First-principles data

tetragonal SrCaSi₂P₄ (No. 82) by r²SCAN -> formation energy per atom -0.81 eV/atom
CaC2-type BaC₂ by HSE -> formation energy per atom 0.03 eV/atom; vs measured: formation enthalpy -18 kcal/mol (298 K)
rhombohedral LiLaPo₂ (No. 166) by r²SCAN+rVV10 -> formation energy per atom -1.33 eV/atom
monoclinic BiB₃SeS₅ (No. 14) by r²SCAN+rVV10 -> formation energy per atom -0.41 eV/atom
orthorhombic BaLaInTe₃ (barium lanthanum indium telluride) (No. 44) by HSE -> formation energy per atom -1.48 eV/atom
tetragonal Na-In-Bi compound NaInBi₂ (No. 123) by r²SCAN+rVV10 -> formation energy per atom -0.17 eV/atom
orthorhombic K₄MgZnO₄ (potassium magnesium zinc oxide) (No. 55) by r²SCAN -> formation energy per atom -1.69 eV/atom
hexagonal LuTe (lutetium telluride) (No. 194) by r²SCAN -> formation energy per atom -1.29 eV/atom
monoclinic ThSe₂Cl₂ (No. 12) by r²SCAN+rVV10 -> formation energy per atom -1.89 eV/atom
Rh6PbAs4 (P-6m2) by r²SCAN -> formation energy per atom -0.44 eV/atom
orthorhombic WO₂F₂ (No. 63) by r²SCAN+rVV10 -> formation energy per atom -2.64 eV/atom
trigonal BeAuScS₃ (beryllium gold scandium sulfide) (No. 156) by r²SCAN -> formation energy per atom -1.31 eV/atom